Within vdW-DF-cx, rhombohedral SnSe in R-3m, No. 166 is found to have a heat of formation of -0.37 eV/atom. As measured, SnSe (Pnma) has a formation enthalpy of -94.1 kJ/mol (298 K).

tetragonal IrLi₂H₂ in I4/mmm, No. 139 was studied in r2SCAN, where its heat of formation equals -0.35 eV/atom.

Within r2SCAN+rVV10, tetragonal BiThPo in P4/nmm, No. 129 is found to have a heat of formation of -0.90 eV/atom.

Within r2SCAN+rVV10, orthorhombic K₂GeP₂ in Ibam, No. 72 is found to have a heat of formation of -0.49 eV/atom.

Within HSE06+D3, orthorhombic CdIBr in Pmn2₁, No. 31 is found to have a heat of formation of -0.80 eV/atom.

Within r2SCAN+rVV10, cubic MgY₃N in Pm-3m, No. 221 is found to have a heat of formation of -0.85 eV/atom.

Within r2SCAN, tetragonal Bi₄AuRh in P4/mmm, No. 123 is found to have a heat of formation of -0.09 eV/atom.

Within r2SCAN+rVV10, orthorhombic CeLi₂S₃ in Cmmm, No. 65 is found to have a heat of formation of -1.75 eV/atom.

Within r2SCAN, orthorhombic In₂LuLa₅ in Pmmm, No. 47 is found to have a heat of formation of -0.36 eV/atom.

Within PBEsol, rhombohedral Mo₂ZnLi₂N₄ in R-3m, No. 166 is found to have a heat of formation of -0.62 eV/atom.

trigonal LiKSO₄ was studied in r2SCAN, where its heat of formation equals -2.05 eV/atom.

rhombohedral YCsTe₂ in R3m, No. 160 was studied in r2SCAN+rVV10, where its heat of formation equals -1.66 eV/atom.